{"compound": "fluoranil (C₆O₂F₄)", "space_group": "P2₁/c, monoclinic", "system": "(111) face", "method": "r2SCAN+rVV10", "surface energy per unit area [J/m^2]": 0.17}
{"compound": "ordered TiIn₀.₈Ga₀.₂(103)", "space_group": "P4/mmm, tetragonal", "method": "r2SCAN meta-GGA", "surface energy per unit area [J/m^2]": 1.34}
{"compound": "Ba3Ta4O12", "space_group": "Im-3m", "system": "(211) surface", "method": "r2SCAN meta-GGA", "surface energy per unit area [J/m^2]": 1.39}
{"compound": "Ba₂H₃I(112̄2)", "space_group": "P3̄m1, trigonal", "method": "r2SCAN meta-GGA", "surface energy per unit area [J/m^2]": 0.42}
{"compound": "Cu₆La₂P₅(107)", "space_group": "I4/mmm, tetragonal", "method": "r2SCAN meta-GGA", "surface energy per unit area [J/m^2]": 0.76}
{"compound": "BaNi₂As₂O₈(011̄2)", "space_group": "R3̄, rhombohedral", "method": "r2SCAN+U", "surface energy per unit area [J/m^2]": 0.74}
{"compound": "dolomite calcium magnesium carbonate(011̄2)", "space_group": "R3̄, rhombohedral", "method": "r2SCAN meta-GGA", "surface energy per unit area [J/m^2]": 0.74}
{"compound": "Hf2(CN2)N2", "space_group": "P-3m1", "system": "(01-11) surface", "method": "r2SCAN+rVV10", "surface energy per unit area [J/m^2]": 1.22}